Calculated properties

formula & symmetry & method & result & measured \\
\hline
orthorhombic Ca$_2$PbO$_4$ & Pbam & MACE-MPA-0 (machine-learned potential) & G$_{Hill}$ 51.56 GPa; Young's modulus E in the Hill approximation 133.3 GPa; VRH Poisson's ratio 0.293; polycrystalline longitudinal sound velocity 5.499 km s⁻¹; transverse sound velocity v$_t$ of the polycrystalline aggregate 2.975 km s⁻¹; elastic Debye temperature θ$_D$ 407.2 K & - \\
KAgIn2Se2 & P-3m1 & SevenNet-0 (machine-learned potential) & G$_{Hill}$ 9.61 GPa; Young's modulus E in the Hill approximation 26.45 GPa; elastic tensor component C$_{11}$ 44.55 GPa; elastic tensor component C$_{12}$ 27.58 GPa; elastic tensor component C$_{13}$ 31.68 GPa; elastic tensor component C$_{33}$ 54.10 GPa & - \\
NaBaSrO6Cl & F-43m & PBEsol & G$_{Hill}$ 55.15 GPa; Young's modulus E in the Hill approximation 139.4 GPa; frequency of the highest optical mode at Γ in the computed cell 655.3 cm^-1; enthalpy of mixing ΔH$_{mix}$ from the Fm$\bar{3}$m end members NaSr$_2$O$_6$Cl and NaBa$_2$O$_6$Cl 12.68 meV atom⁻¹ & - \\
rhombohedral Fe$_3$Ni$_4$ & R$\bar{3}$m & MACE-MPA-0 (machine-learned potential) & G$_{Hill}$ 73.65 GPa; Young's modulus E in the Hill approximation 193.6 GPa; elastic tensor component C$_{11}$ 281.0 GPa; elastic tensor component C$_{12}$ 115.0 GPa; elastic tensor component C$_{13}$ 106.7 GPa; elastic tensor component C$_{33}$ 351.8 GPa & - \\
monoclinic Ga$_4$AlP$_3$Sb$_2$ & Cm & PET-OMAD-S+D3(BJ) (machine-learned potential) & G$_{Hill}$ 36.19 GPa; Young's modulus E in the Hill approximation 92.67 GPa; frequency of the highest optical mode at Γ in the computed cell 431.7 cm^-1 & - \\
monoclinic SnSiGe$_8$C$_2$ & Cm & PET-OMat-S (machine-learned potential) & G$_{Hill}$ 46.96 GPa; Young's modulus E in the Hill approximation 115.4 GPa; frequency of the highest optical mode at Γ in the computed cell 699.3 cm^-1; VRH Poisson's ratio 0.229; empirical Vickers hardness estimate 7.091 GPa; polycrystalline longitudinal sound velocity 5.086 km s⁻¹ & - \\
HgZn3TeSe3 & Cm & PET-MAD-S 1.6 (machine-learned potential) & G$_{Hill}$ 21.51 GPa; Young's modulus E in the Hill approximation 56.79 GPa; frequency of the highest optical mode at Γ in the computed cell 208.4 cm^-1; enthalpy of mixing ΔH$_{mix}$ from the Cm end members HgZn$_3$Se$_4$ and HgZn$_3$Te$_4$ 15.52 meV atom⁻¹; VRH Poisson's ratio 0.320; polycrystalline longitudinal sound velocity 3.642 km s⁻¹ & - \\
low-cristobalite AlPO4 & C2221 & MACE-MPA-0 (machine-learned potential) & G$_{Hill}$ 30.37 GPa; Young's modulus E in the Hill approximation 55.06 GPa; VRH Poisson's ratio -0.094; polycrystalline longitudinal sound velocity 5.159 km s⁻¹; transverse sound velocity v$_t$ of the polycrystalline aggregate 3.800 km s⁻¹; elastic Debye temperature θ$_D$ 483.2 K & AlPO4 (α-quartz type, P3121): shear modulus = 33.02 GPa (298 K, Hill average from single-crystal constants, ultrasonic pulse), Poisson's ratio = 0.09 (298 K, Hill average from single-crystal constants, ultrasonic pulse), longitudinal speed of sound = 5.29 km/s (298 K, Hill average from single-crystal constants, ultrasonic pulse), transverse speed of sound = 3.55 km/s (298 K, Hill average from single-crystal constants, ultrasonic pulse), Debye temperature = 492.5 K (298 K, from elastic constants, ultrasonic pulse) \\
trigonal Ru$_2$CoRh$_3$ & P3m1 & PET-OMat-S (machine-learned potential) & G$_{Hill}$ 146.0 GPa; Young's modulus E in the Hill approximation 364.2 GPa; frequency of the highest optical mode at Γ in the computed cell 246.0 cm^-1 & - \\
monoclinic Mg$_5$HgSTeSe$_4$ & Cm & MACE-MPA-0 (machine-learned potential) & G$_{Hill}$ 15.79 GPa; Young's modulus E in the Hill approximation 42.17 GPa; frequency of the highest optical mode at Γ in the computed cell 302.6 cm^-1; enthalpy of mixing ΔH$_{mix}$ from the Cm end members Mg$_5$HgSTe$_5$ and Mg$_5$HgSSe$_5$ 20.94 meV atom⁻¹ & - \\
cubic CoCuAl & F$\bar{4}$3m & EAM (force field) & G$_{Hill}$ 4.50 GPa; Young's modulus E in the Hill approximation 13.34 GPa; elastic tensor component C$_{11}$ 126.8 GPa; elastic tensor component C$_{12}$ 106.6 GPa; elastic tensor component C$_{44}$ 2.44 GPa & - \\
CdSb2Zr & P3m1, No. 156 & PBE & G$_{Hill}$ 13.13 GPa; Young's modulus E in the Hill approximation 35.33 GPa; elastic tensor component C$_{11}$ 55.00 GPa; elastic tensor component C$_{12}$ 41.54 GPa; elastic tensor component C$_{13}$ 21.55 GPa & - \\
orthorhombic ordered Sc$_{0.8}$In$_{0.2}$N & Immm & SevenNet-l3i5 (machine-learned potential) & G$_{Hill}$ 116.0 GPa; Young's modulus E in the Hill approximation 289.5 GPa; VRH Poisson's ratio 0.248; polycrystalline longitudinal sound velocity 8.227 km s⁻¹; transverse sound velocity v$_t$ of the polycrystalline aggregate 4.760 km s⁻¹; elastic Debye temperature θ$_D$ 690.3 K & - \\
monoclinic ordered Si$_{0.5}$Ge$_{0.2}$Sn$_{0.3}$ & Cm & MACE-MPA-0 (machine-learned potential) & G$_{Hill}$ 28.05 GPa; Young's modulus E in the Hill approximation 73.41 GPa; VRH Poisson's ratio 0.309; empirical Vickers hardness estimate 4.235 GPa & - \\
rhombohedral Mg$_3$SeO$_6$ & R$\bar{3}$ & PBEsol & G$_{Hill}$ 82.41 GPa; Young's modulus E in the Hill approximation 206.4 GPa; elastic tensor component C$_{11}$ 258.5 GPa; elastic tensor component C$_{12}$ 80.60 GPa; elastic tensor component C$_{13}$ 85.48 GPa; elastic tensor component C$_{33}$ 229.5 GPa & - \\
trigonal Hf$_3$MoW$_2$N$_6$ & P3 & MACE-MPA-0 (machine-learned potential) & G$_{Hill}$ 41.98 GPa; Young's modulus E in the Hill approximation 119.3 GPa; frequency of the highest optical mode at Γ in the computed cell 520.1 cm^-1; enthalpy of mixing ΔH$_{mix}$ from the P$\bar{6}$ end members HfWN$_2$ and HfMoN$_2$ -3.733 meV atom⁻¹; VRH Poisson's ratio 0.421 & - \\